Simulation summary

fivefold site on the (100) surface of ScF3, ligand transfer F* + TiCl4 → Cl* + TiFCl3, which hands Cl to a top Sc atom (originally bonded to 5 F), 1.62 nm² cell | r2SCAN+rVV10 | ZPE correction to Ea (from the adsorbed state): -0.01 eV | zero-point correction to the apparent activation barrier, measured from the separated reactants: 0.02 eV | ZPE correction to E_ads before reaction: 0.04 eV | zero-point contribution to the reaction energy with reactants and products both at infinite separation: 0.01 eV
vitreous TiSi2O6, reaction Si-O + NH3 → Si-NH2 + H-O of one molecule with one Si-O bond, at one 1.61 Å bond picked for a low product, with the attacked Si bonded to 4 O, and the leaving O to 1 Si and 1 Ti at an angle of 159° to the bond | PBE0-D3(BJ) on r2SCAN+rVV10 geometries (remark: a learned potential made the glass) | theoretical Eg (Γ point, unreacted cell without the molecule): 5.79 eV | theoretical Γ–Γ gap of the periodic cell at the reactant-complex geometry: 5.70 eV | theoretical Γ-point band gap of the product supercell: 5.81 eV
amorphous Ga-Zn-O with Ga:Zn = 5:1, Ga atom (bonded to 4 O at 1.82 to 1.87 Å) (the lower in coupling of 2 such), defect-free, quenched sample 8 | LAK on r2SCAN geometries (remark: such values missed their lab check; a learned potential made the glass) | gallium-71 quadrupolar coupling C_Q: -12.8 MHz
S at the Σ7 (0001) twist grain boundary in hcp Ru, substituting for Ru 2.7 Å from the boundary plane, one solute atom per 1.33 nm² | r2SCAN (remark: this method missed its lab check) | E_seg vs. substitutional solute in bulk Ru (E_seg < 0: segregation favored): -0.25 eV